ordered In0.5Ga0.5Te (I4/mcm, no. 140), -0.5% [100] uniaxial strain by GGA-PBEsol -> lattice constant c 6.684 Å, density 6.422 g/cm³, mean distance to the nearest neighbour 2.827 Å, shortest distance from Ga to its first shell of neighbours 2.655 Å, longest distance from Ga to its first shell of neighbours 2.655 Å, mean transverse strain 0.118 %
Li3YSc2S3Te3 (P31m, no. 157), ε_biax = +0.8% in the (10-10) plane by HSE -> lattice constant c 6.945 Å, density 3.766 g/cm³, mean distance to the nearest neighbour 2.543 Å, shortest distance from S to its first shell of neighbours 2.399 Å, longest distance from S to its first shell of neighbours 2.735 Å, strain normal to the (10-10) plane -0.468 %
InAlO3 (R3m, no. 160), +1.5% [11-20] uniaxial strain by r²SCAN -> lattice constant c 17.88 Å, density 5.758 g/cm³, mean distance to the nearest neighbour 1.933 Å, shortest distance from In to its first shell of neighbours 2.158 Å, longest distance from In to its first shell of neighbours 2.194 Å, mean transverse strain -0.492 %
BeSnGe2P4 (I-4) by r²SCAN (remark: doubtful: two programs disagree under PBEsol) -> lattice constant c 10.30 Å
NiAs-type barium monoxide (P6_3/mmc, no. 194), ε_biax = +1% in the (10-10) plane by r²SCAN -> lattice constant c 6.681 Å, density 6.134 g/cm³, mean distance to the nearest neighbour 2.734 Å, shortest distance from O to its first shell of neighbours 2.734 Å, longest distance from O to its first shell of neighbours 2.761 Å, strain normal to the (10-10) plane -0.875 %; vs lab value: unstrained BaO (Fm-3m): density 5.992 g/cm³
ordered CuSn0.5Si0.5S2 (I-42m, no. 121) by r²SCAN (remark: doubtful: two programs disagree under PBEsol) -> lattice constant c 9.125 Å
ordered Cs0.25Rb0.75HSe (P1, no. 1), -1% [100] uniaxial strain by r²SCAN (remark: doubtful: two programs disagree under PBEsol) -> lattice constant c 7.794 Å, shortest distance from Rb to its first shell of neighbours 3.088 Å
famatinite Cu3SbS4, +1% [100] uniaxial strain by r²SCAN -> lattice constant c 10.70 Å, density 4.713 g/cm³, mean distance to the nearest neighbour 2.308 Å, shortest distance from Cu to its first shell of neighbours 2.288 Å, longest distance from Cu to its first shell of neighbours 2.299 Å, mean transverse strain -0.394 %; vs lab value: unstrained Cu3SbS4 (famatinite, I-42m): a = 5.38, c = 10.76 Å, density 4.69 g/cm³ (299 K, X-ray cell volume)
PdCu2Ga (P4/mmm, no. 123) by r²SCAN (remark: doubtful) -> lattice constant c 3.825 Å
MgZn4O5 (I4/mmm), -0.75% biaxial strain in the (100) plane by r²SCAN -> lattice constant c 21.16 Å, density 6.329 g/cm³, mean distance to the nearest neighbour 2.109 Å, shortest distance from O to its first shell of neighbours 2.089 Å, longest distance from O to its first shell of neighbours 2.133 Å, strain normal to the (100) plane 0.607 %
YPd2Ge2 (I4/mmm, no. 139), +1% [100] uniaxial strain by r²SCAN -> lattice constant c 10.06 Å, density 8.120 g/cm³, mean distance to the nearest neighbour 2.618 Å, shortest distance from Y to its first shell of neighbours 3.249 Å, longest distance from Y to its first shell of neighbours 3.314 Å, mean transverse strain -0.287 %
Ba2Ag2SeTeF2 (P4mm, no. 99), ε_biax = -1.5% in the (100) plane by HSE -> lattice constant c 9.527 Å, density 6.497 g/cm³, mean distance to the nearest neighbour 2.719 Å, shortest distance from Ba to its first shell of neighbours 2.620 Å, longest distance from Ba to its first shell of neighbours 2.686 Å, strain normal to the (100) plane 1.042 %
NaMnSb (P4/nmm, no. 129), -0.5% [100] uniaxial strain by HSE -> lattice constant c 7.217 Å, density 4.077 g/cm³, mean distance to the nearest neighbour 2.934 Å, shortest distance from Mn to its first shell of neighbours 2.828 Å, longest distance from Mn to its first shell of neighbours 2.834 Å, mean transverse strain 0.090 %; vs lab value: unstrained NaMnSb (Cu2Sb type, P4/nmm): density 4.39 g/cm³ (measured density); unstrained NaMnSb (P4/nmm): a = 4.478, c = 7.555 Å (neutron powder diffraction)
rubidium hydrogen selenide (P-1, no. 2) by GGA-PBEsol -> lattice constant c 7.046 Å, density 3.258 g/cm³, mean distance to the nearest neighbour 2.024 Å, mean distance from Rb to its 10 nearest neighbours 3.415 Å
In6As5N (P31m, no. 157), ε_biax = +1% in the (10-10) plane by r²SCAN -> lattice constant c 6.915 Å, density 5.706 g/cm³, mean distance to the nearest neighbour 2.451 Å, shortest distance from As to its first shell of neighbours 2.606 Å, longest distance from As to its first shell of neighbours 2.712 Å, strain normal to the (10-10) plane -0.784 %
B5PAsSb3 (R3m, no. 160), ε_biax = -0.75% in the (10-10) plane by HSE -> lattice constant c 43.12 Å, density 5.614 g/cm³, mean distance to the nearest neighbour 2.096 Å, shortest distance from B to its first shell of neighbours 1.928 Å, longest distance from B to its first shell of neighbours 2.263 Å, strain normal to the (10-10) plane 0.262 %